Compound, Space group, Method, Formation energy from the elements [eV atom⁻¹]
Li2CoFe3O6, C2, r2SCAN+U, -1.72
CeCo2Ni2Si, Amm2, r²SCAN, -0.33